Within RPBE, H diffusion along the Σ13 (31-40)[0001] symmetric tilt grain boundary in hcp Ru (remark: the same calculation in r2SCAN missed its lab check) is found to have a segregation energy from its most stable site in bulk Ru (negative if bound) of -0.19 eV.
Within HISS, Sn on La's site in hexagonal La2O3 in P-3m1 (net spin 0 μB at charge -1 and 1 μB at charge -2, in a metastable form at charge -1) (remark: one charge is never the lowest (negative U); one vibration describes it poorly; the host also self-traps holes; such values missed their lab check) is found to have an emission width at 0 K (hole capture at charge -2) of 0.40 eV.